Computed values

compound & space group & system & functional & remark & result & lab value \\
\hline
Ge1 P4 Si1 Zn2 & Pc, No. 7 & +2.4% isotropic strain within the (010) plane & HSE06@PBE & - & calculated Eg (direct) 1.836 eV & - \\
AgNi5Sn2 & Pm & - & MACE-MPA-0 (machine-learned potential) & - & E_form -0.07 eV atom⁻¹ & - \\
Hf1 O8 Ti3 & C2/m, No. 12 & uniaxial strain ε = +1.6% along [001] & GFN1-xTB (tight binding) & - & hole effective mass (harmonic mean over directions) 0.819 m₀; strain energy 0.980 meV per atom; uniaxial normal stress (compression negative) 2.072 GPa & - \\
Ba2 S1 Te1 & R-3m, No. 166 & +0.75% isotropic strain within the (0001) plane & PBEsol+D3 & - & calculated energy band gap 1.38 eV & - \\
Pt3 Se8 V1 & P2/m, No. 10 & - & PBE+D3(BJ) & - & D_calc 8.771 g/cm3; average nearest-neighbor distance 2.518 Å; cell parameter a 5.071 Å; b-axis length 3.685 Å; c-axis lattice parameter 12.85 Å; β (conventional cell) 90.34 degrees & - \\
Au1 In2 & R3m, No. 160 & uniaxial strain ε = +1.5% along [0001] & DFT-PBE & - & cell parameter a 3.676 Å; c-axis lattice parameter 19.29 Å; D_calc 9.416 g/cm3; average nearest-neighbor distance 2.886 Å; minimum distance from In to its nearest neighbors 2.886 Å; longest In–X distance (X = first-shell neighbor) 2.887 Å & unstrained Au1 In2 (Fm-3m): density 10.3 g/cm³ \\
Al2 Cu1 Ti1 & P4/mmm, No. 123 & - & DFT-PBEsol & without LO-TO splitting & highest-frequency Γ mode without LO–TO splitting 382 cm⁻¹ & - \\
Se1 Sr3 Te2 & P-6m2, No. 187 & - & PBEsol+D3(BJ) & - & atomic volume 32.7 Å³ per atom & - \\
Li2ClBr & P3m1 & - & DFT-r2SCAN & - & lowest Γ-point phonon frequency excluding acoustic modes (imaginary reported as negative) 60.40 cm⁻¹; direction-averaged optical dielectric constant 2.534 & - \\
Nb3 W3 Zn4 & Amm2, No. 38 & -3.6% isotropic strain within the (010) plane & DFT-PBE & - & longest Nb–X distance (X = first-shell neighbor) 2.933 Å; strain component in the direction normal to (010) 3.140 % & - \\
Co1 Ni1 O2 & R-3m, No. 166 & constrained to the PtCoO2 lattice & LAK & - & net magnetic moment μ 1.25 Bohr magnetons per atom & - \\
hexagonal close-packed lithium & - & uniaxial strain ε = -1% along [11-20] & optB88-vdW & - & density of states within about 0.2 eV of the Fermi energy 0.486 states/eV per atom; mean Fermi velocity ⟨vF⟩ 7.666 10⁵ m/s; strain energy 0.003 meV per atom; uniaxial normal stress (compression negative) -0.124 GPa & - \\
fluorite-type silica & - & - & DFT-PBEsol & - & static k value 37.8 & SiO2 (amorphous, silica glass): static permittivity 3.8 (298 K) \\
Li1 Pd1 & P-6m2, No. 187 & (10-10)-plane biaxial strain: +3%, cell clamped out of plane & DFT-PBE & - & density of states within about 0.2 eV of the Fermi energy 0.340 states/eV per atom; mean Fermi velocity ⟨vF⟩ 7.108 10⁵ m/s; strain energy 12.20 meV per atom; average in-plane stress (σxx + σyy)/2 (tensile > 0) 4.516 GPa & - \\
Ca1 O2 Zn1 & P-4m2, No. 115 & - & DFT-PBEsol & - & cell parameter a 3.819 Å; c-axis lattice parameter 3.539 Å; D_calc 4.422 g/cm3; average nearest-neighbor distance 2.060 Å; minimum distance from O to its nearest neighbors 2.000 Å; longest O–X distance (X = first-shell neighbor) 2.243 Å & - \\
Mg2 O3 Zn1 & I4/mmm, No. 139 & uniaxial strain ε = -0.8% along [100] & DFT (LDA) & - & atomic volume 9.2 Å³ per atom & - \\
Si3 Ti3 V2 & P63/mcm, No. 193 & - & DFT-PBE & - & E_form -0.75 eV atom⁻¹ & - \\
sodium selenide (Na2Se) & P63/mmc, No. 194 & constrained to the Na2S lattice & DFT-PBE & - & calculated Eg (direct) 1.447 eV & - \\
Al2 As1 Ga4 P5 & Cm, No. 8 & -2% isotropic strain within the (001) plane & DFT-PBEsol & - & cell parameter a 14.10 Å; b-axis length 3.791 Å; c-axis lattice parameter 9.371 Å; D_calc 3.874 g/cm3; average nearest-neighbor distance 2.343 Å; minimum distance from Al to its nearest neighbors 2.336 Å & - \\
Ag6 In1 Sn1 & Pmm2, No. 25 & - & DFT-PBE & - & D_calc 9.222 g/cm3; average nearest-neighbor distance 2.940 Å; cell parameter a 3.090 Å; b-axis length 9.540 Å; Ag-site bond length averaged over the 12 nearest neighbours 3.027 Å & - \\
C3 Nb2 Ta1 & Immm, No. 71 & +2% isotropic strain within the (001) plane & PET-OMAD-S (machine-learned potential) & - & atomic volume 11.3 Å³ per atom & - \\
Hf2 O8 Ta1 Ti1 & P2, No. 3 & - & DFT-PBE & - & net magnetic moment μ 0.07 Bohr magnetons per atom & - \\
C5 Pb1 Si4 & P3m1, No. 156 & - & PET-OMat-S (machine-learned potential) & - & Voigt–Reuss–Hill shear modulus 128.8 GPa; E_Hill 307.9 GPa; C11 358.5 GPa; C12 73.57 GPa; C13 58.01 GPa; C33 422.4 GPa & - \\
S3 Te1 W2 & P3m1, No. 156 & - & DFT-PBE & - & calculated energy band gap 0.43 eV & - \\
rhombohedral antimony & - & uniaxial strain ε = +0.75% along [0001] & DFT-PBE & - & ⟨ε⊥⟩ -0.131 % & - \\
Ga4 In2 N3 Sb3 & Cm, No. 8 & - & DFT-r2SCAN & - & atomic volume 20.2 Å³ per atom & - \\
C2 Co1 Fe1 O6 & R-3, No. 148 & -2.4% isotropic strain within the (0001) plane & SevenNet-l3i5 (machine-learned potential) & - & atomic volume 9.7 Å³ per atom & - \\
barium iron niobate (Ba2FeNbO6) & P4/mmm, No. 123 & -2% isotropic strain within the (110) plane & PET-OMat-S (machine-learned potential) & not the ground state & atomic volume 13.6 Å³ per atom & - \\
Ni3 Pd1 Pt4 Si8 & Pm, No. 6 & -2.4% isotropic strain within the (001) plane & DFT (LDA) & - & calculated energy band gap 0.00 eV & - \\
α-LiAlO2 & R-3m & -0.5% uniaxial strain along [0001] & DFT-r2SCAN & - & static k value 10.9 & - \\
Au1 Co4 In3 & P-6m2, No. 187 & - & DFT-r2SCAN & - & density of states within about 0.2 eV of the Fermi energy 0.680 states/eV per atom; spin polarisation of the electronic states near the Fermi level -56.66 %; largest on-site spin moment 2.145 μB & - \\
C6 Si5 Ti1 & P3m1, No. 156 & - & DFT-PBEsol & - & cell parameter a 3.113 Å; c-axis lattice parameter 15.45 Å; D_calc 3.336 g/cm3; average nearest-neighbor distance 1.902 Å; minimum distance from Ti to its nearest neighbors 1.980 Å; longest Ti–X distance (X = first-shell neighbor) 2.059 Å & - \\